Computed values

- dried amorphous SiO2, with strained, exposed Si and 1.4 free OH per nm², Cl atom (in AlCl2; bonded to Al; accepting an H bond from O) of reacted AlCl3 (split into AlCl2 (on O) and Cl (on Si)), coverage 0.69 per nm²: PBEsol ΔSCF on r2SCAN+rVV10 geometries (remark: its lab check passed, but had no case like this; one small patch, and a learned potential made the glass; the surface is metastable, as it has a lower form; other products may be lower) core-level Cl 2p3/2 binding energy (from the vacuum level of the adsorbate-free surface, calibrated to one measured line) 205.14 eV